Crystal, Case, Theory, Remark, Axial ZFS D_SS from the spin-spin interaction alone [MHz], Spin-spin ZFS parameter abs(E_SS) [MHz]
c-indium(III) oxide, "N substitutional on O paired with a Zn substitutional on In, charge +2, spin 1, on the In site with 6 O at a mean 2.19 Å, about C1 symmetry", r2SCAN on HSE06 geometries, such values missed their lab check; not corrected for spin contamination, 34533, 374
4H-silicon carbide, "Mg substitutional on Si paired with a Mg substitutional on Si, 4H polytype, charge 0, spin 2, on the hexagonal site of Si and the quasi-cubic site of Si, about C1 symmetry", PBEsol on HSE06 geometries, such values missed their lab check; a state with opposed spins is lower; the ground state is unsure; not corrected for spin contamination; values under 150 MHz may be the supercell's, 413, 20
rock salt magnesium oxide, "N substitutional on O paired with a Na substitutional on Mg, charge 0, spin 1, about C2v symmetry", DD-PBE0 on HSE06 geometries, such values missed their lab check; not corrected for spin contamination; values under 150 MHz may be the supercell's, 42888, 34
cubic diamond (carbon), "substitutional Mg paired with substitutional Sn, charge +2, spin 1, about C3v symmetry", PBEsol on HSE06 geometries, such values missed their lab check; probably depends on the cell's size; not corrected for spin contamination, 605, 0.00
alpha-aluminum oxide, "C substitutional on O paired with a Mg substitutional on Al, charge -1, spin 1, about C1 symmetry", DD-PBE0 on HSE06 geometries, such values missed their lab check; not corrected for spin contamination; values under 150 MHz may be the supercell's, 22306, 131
3C-gallium phosphide, "Si substitutional on Ga paired with a Ga vacancy, charge +1, spin 3/2, about Cs symmetry", r2SCAN on HSE06 geometries, such values missed their lab check; the ground state is unsure; not corrected for spin contamination; values under 150 MHz may be the supercell's, 320, 12